When InGaAs2 [Cm] is calculated with MACE-MPA-0 (machine-learned potential), the mean atomic volume is 26.8 Å³ per atom.

We ran DFT-LDA on FePdPt2 [P4/mmm] (on the lattice of FePdNi2) (remark: doubtful) and found that its average Fermi velocity is 3.043 10⁵ m/s.

When CdSeTeZn [Pm] (+2% biaxial strain in the (001) plane, other dimensions held) is calculated with PET-MAD-S 1.6+D3(BJ) (machine-learned potential), the elastic strain energy is 7.289 meV atom⁻¹ and the mean in-plane normal stress in the tension-positive convention is 1.992 GPa.

We ran PET-OMat-S (machine-learned potential) on GeNi2Si [Pmn21] (-1.2% uniaxial strain along [001]) and found that its mean atomic volume is 12.8 Å³ per atom.

We ran DFT (PBEsol) on SrBiO3 [P21/c] (+3% biaxial strain in the (001) plane) (remark: doubtful) and found that its hole effective mass m_h* harmonically averaged over directions is 0.956 mₑ.

We ran PBE0 on Al3N4Sc [Pm-3m] and found that its computed minimum direct band gap is 4.165 eV.

When MoP [Pnma] is calculated with DFT-LDA, the DOS within ~0.2 eV of E_F is 0.502 states/eV per atom.

We ran MACE-MPA-0 (machine-learned potential) on AlAs2In4P3 [R3m] (-1.6% biaxial strain in the (0001) plane) and found that its elastic strain energy is 5.699 meV atom⁻¹ and its mean in-plane normal stress in the tension-positive convention is -2.193 GPa.

We ran DFT (PBE) on CaHf2O6Pb [P4/mmm] and found that its bulk modulus K is 161 GPa.

We ran DFT (PBEsol) on CuKO4Sc2 [C2/m] (at 8 GPa) (remark: doubtful) and found that its c is 5.375 Å and its maximum first-shell Sc–neighbour separation r_max is 2.145 Å.

When N7W3Zr4 [C2/m] is calculated with PET-MAD-S 1.6 (machine-learned potential), the Hill-averaged shear modulus G_H is 55.11 GPa, the aggregate Young's modulus Y (VRH) is 151.7 GPa, the ν (Hill average) is 0.377, the speed of sound (longitudinal, polycrystalline) is 5.157 km/s, the S-wave velocity of the polycrystalline material is 2.294 km/s and the Debye temperature (elastic) is 341.5 K.

When C2SiW [Pm] (+0.5% uniaxial strain along [010]) is calculated with DFT (PBE), the DOS within ~0.4 eV of E_F is 0.358 states/eV per atom, the elastic strain energy is 0.236 meV atom⁻¹ and the uniaxial stress (tension positive) is 1.375 GPa.

We ran PET-OMat-S (machine-learned potential) on Cl6Cs4Zn [Im-3m] (-3% uniaxial strain along [001]) and found that its elastic strain energy is 1.456 meV atom⁻¹ and its uniaxial stress (tension positive) is -0.350 GPa.

We ran r²SCAN+D3(BJ)-ATM on GeN8Si5 [I-4] (+3% biaxial strain in the (100) plane) and found that its computed minimum direct band gap is 4.101 eV.

When Br2F2Sn [Cmmm] (+2.4% biaxial strain in the (010) plane, other dimensions held) is calculated with rVV10 (remark: doubtful), the hole effective mass m_h* harmonically averaged over directions is 4.548 mₑ.

When NbO8TiV2 [Pm] (+2.25% shear strain between [010] and [100]) is calculated with DFT (PBE), the DOS within ~0.4 eV of E_F is 0.306 states/eV per atom, the spin polarisation in the vicinity of the Fermi level is 60.32 %, the largest local spin magnetic moment μ_spin is 1.297 Bohr magnetons, the elastic strain energy is 0.464 meV atom⁻¹ and the tangential stress is 0.493 GPa.

When CN2NbTi2 [P-3m1] (-4.5% biaxial strain in the (0001) plane, other dimensions held) is calculated with DFT (PBEsol), the average nearest-neighbor distance is 2.068 Å, the shortest C–X distance (X in the first shell) is 2.064 Å and the maximum first-shell C–neighbour separation r_max is 2.064 Å.

When HfZr3O8 [Cmmm] (at 4 GPa) is calculated with DFT (PBEsol), the cell length a is 7.114 Å, the length of lattice vector b is 10.06 Å, the c is 3.557 Å, the ρ is 7.569 g cm⁻³, the average nearest-neighbor distance is 2.171 Å and the shortest Zr–X distance (X in the first shell) is 2.177 Å.

When AlGa3InN5 [R3m] is calculated with DFT-LDA, the hole effective mass m_h* harmonically averaged over directions is 0.522 mₑ.

We ran DFT (PBEsol) on SiGe [R-3m] (+1.5% biaxial strain in the (0001) plane) and found that its relative change in the (0001) interplanar spacing is -0.612 %.

We ran GFN1-xTB (tight binding) on kochkarite (Bi4PbTe7) [P-3m1] (+0.8% uniaxial strain along [11-20]) and found that its elastic strain energy is 0.200 meV atom⁻¹ and its uniaxial stress (tension positive) is 0.271 GPa.

When HfZr2TiO8 [Cmm2] is calculated with DFT (PBE), the computed band gap E_g is 2.58 eV.

When Al4As3Sb [Amm2] is calculated with DFT (PBEsol), the hole effective mass m_h* harmonically averaged over directions is 0.221 mₑ.

We ran DFT (PBEsol) on CoPd3Pt4Si8 [Pm] (+2.4% uniaxial strain along [100]) and found that its DOS within ~0.4 eV of E_F is 0.255 states/eV per atom, its elastic strain energy is 4.612 meV atom⁻¹ and its uniaxial stress (tension positive) is 4.294 GPa.